CuPt₂ in Pnma; r2SCAN; energy of formation -0.13 eV per atom
TaTe₅ in Cmcm; rev-vdW-DF2; net moment 0.00 μB per atom
weberite-type Ca₂Sb₂O₇; Slack's formula on r2SCAN+U's elastic constants; lattice thermal conductivity at 300 K by Slack's formula 13.3 W/(m K)
Mo₃NaSe₃ in P6₃/m; r2SCAN+rVV10; net moment 0.00 μB per atom
GaCdAg₆ in P4/mmm; r2SCAN; calculated band gap 0.00 eV
Sc₃LiS₄ in C2/m; r2SCAN; net moment 0.00 μB per atom
NbV2B4 in Immm; r2SCAN; resistivity at 300 K of a square wire 8 nm wide in r2SCAN, with any correction for spin-orbit coupling 21.6 μΩ cm; Drude lifetime of the electrons at 300 K in r2SCAN, with any correction for spin-orbit coupling 15.6 fs; phonon-limited resistivity at 77 K by Ziman's formula in r2SCAN, with any correction for spin-orbit coupling 0.65 μΩ cm; plasma energy in r2SCAN, with any correction for spin-orbit coupling 4.91 eV; rise of the phonon-limited resistivity with temperature at 300 K in r2SCAN, with any correction for spin-orbit coupling 0.473 % per K; ratio of the highest to the lowest resistivity by direction in r2SCAN, with any correction for spin-orbit coupling 1.32
Cr3B4 in Immm, no spin; r2SCAN; density 6.02 g/cm³; cohesive energy 5.37 eV/atom; states at Fermi level 0.582 per eV per atom [experiment: Cr3B4 (orthorhombic, Immm): density 5.76 g/cm³]
SnHfBa₂O₆ in Fm3̄m, temperature: 300, mass of: Sn, mass: 47.9; Boltzmann equation in the hybrid HSE06, with Sn's mass set to 47.9; share of the lattice thermal conductivity that is tunnelling between modes at 300 K by the Boltzmann equation in HSE06, with one element's mass changed 6.26 %; share of the heat-carrying phonons' scattering that is by four-phonon collisions at 300 K by the Boltzmann equation in HSE06, with one element's mass changed 11.6 %; free path beyond which half of the heat is carried at 300 K by the Boltzmann equation in HSE06, with one element's mass changed 9.4 nm; lattice thermal conductivity along a at 300 K by the Boltzmann equation in HSE06, with one element's mass changed 8.25 W/(m K); lattice thermal conductivity along b at 300 K by the Boltzmann equation in HSE06, with one element's mass changed 8.25 W/(m K); lattice thermal conductivity along c at 300 K by the Boltzmann equation in HSE06, with one element's mass changed 8.25 W/(m K)
SnPb₃Te₄ in Cmmm, temperature: 300; r2SCAN+rVV10; lattice thermal conductivity in its best direction at 300 K by the Boltzmann equation in r2SCAN 1.12 W/(m K); mean lattice thermal conductivity with one isotope of each element at 300 K by the Boltzmann equation in r2SCAN 1.05 W/(m K); share of the heat-carrying phonons' scattering that is by four-phonon collisions at 300 K by the Boltzmann equation in r2SCAN 21.4 %; free path beyond which half of the heat is carried at 300 K by the Boltzmann equation in r2SCAN 3.1 nm; lattice thermal conductivity along a at 300 K by the Boltzmann equation in r2SCAN 1.00 W/(m K); lattice thermal conductivity along b at 300 K by the Boltzmann equation in r2SCAN 1.04 W/(m K)
Li₅PSe₄Cl₂ in Cm; BSE on r2SCAN; linear dichroism of the Cl K edge 0.05 Mb; depth of the Cl K edge's first peak under the conduction band by the Bethe-Salpeter equation -3.2 eV
Zr₂YN₃ in P3̄m1; r2SCAN; energy of formation -1.96 eV per atom